Within r²SCAN+rVV10, ordered Mg2.5Zn0.5Ag2 (101) [P4/mmm, tetragonal] (9.8 Å film) is found to have an electron work function of 3.79 eV.

Within r2SCAN meta-GGA, Sn2CuAu2Ni (001) [Immm, orthorhombic] (12.7 Å film) is found to have a surface energy γ of 0.79 J/m^2.